First-principles data

When NbOBr3 (phase not stated) is measured, the formation enthalpy is -179.3 kcal/mol (298 K).
Q: What does r2SCAN+D3(BJ) give for NbOBr3 (C2/m, no. 12)?
A: The energy of formation is -1.72 eV per atom.

Q: What does GGA-PBEsol give for AlN (P6_3/mmc, no. 194) (remark: doubtful: it includes the strain energy of another functional's geometry)?
A: The energy relative to the wurtzite structure is 270.7 meV/atom.

Task: estimate the GGA-PBEsol result for Al5In3P2As2Sb4 (Cm) (-0.8% biaxial strain in the (010) plane).
Answer: energy relative to the unstrained cell 1.275 meV/atom and mean in-plane stress, positive in tension -0.936 GPa

Task: estimate the GGA-PBEsol result for In2GaP3 (Imm2, no. 44) (-0.8% uniaxial strain along [010]).
Answer: volume 23.4 Å³ per atom

Q: What does GGA-PBE give for La2NP (R-3m, no. 166) (+0.5% biaxial strain in the (0001) plane)?
A: The strain normal to the (0001) plane is -0.383 %.

Q: What does GGA-PBEsol give for AgCuAl (Imm2, no. 44) (at 6 GPa)?
A: The volume is 13.6 Å³ per atom.

Q: What does PET-OMat-S (machine-learned potential) give for Ga5N4As (R3m, no. 160)?
A: The elastic constant C44 is 57.41 GPa, the Poisson's ratio (Hill average) is 0.280, the Vickers hardness (empirical estimate) is 9.639 GPa, the longitudinal speed of sound in a polycrystal is 5.984 km/s, the transverse speed of sound in a polycrystal is 3.308 km/s and the elastic Debye temperature is 459.1 K.

Task: estimate the GGA-PBEsol result for CoRuAl2 (P4/mmm, no. 123) (remark: doubtful).
Answer: mean Fermi velocity 3.718 10⁵ m/s

Q: What does MACE-MPA-0 (machine-learned potential) give for W3Mo5N8 (P-6m2, no. 187)?
A: The volume is 9.9 Å³ per atom.

Q: What does GGA-PBE give for BaSr2Ti3O9 (P-3m1, no. 164) (+2% biaxial strain in the (0001) plane)?
A: The lattice constant a is 5.733 Å, the lattice constant c is 6.801 Å, the density is 5.148 g/cm³, the mean distance to the nearest neighbour is 2.161 Å, the shortest distance from O to its first shell of neighbours is 2.002 Å and the longest distance from O to its first shell of neighbours is 2.012 Å.

Q: What does GGA-PBEsol give for HfTi3Si4 (Pm, no. 6) (-1.5% uniaxial strain along [100])?
A: The longest distance from Hf to its first shell of neighbours is 2.816 Å and the mean transverse strain is 0.352 %.

Measurements on Ni3Fe (Pm-3m) find a C11 of 246 GPa (298 K).
Q: What does PW91 give for L12 Ni3Fe?
A: The density of states within about 0.2 eV of the Fermi level is 0.807 states/eV per atom, the mean Fermi velocity is 2.991 10⁵ m/s, the spin polarisation near the Fermi level is -61.74 %, the shear modulus (Hill average) is 94.29 GPa, the Young's modulus (Hill average) is 243.7 GPa and the elastic constant C11 is 275.0 GPa.